Simulation summary

r2SCAN meta-GGA run on NaPdPS₄ in I4/mcm finished: mean electron effective mass = 0.56 electron masses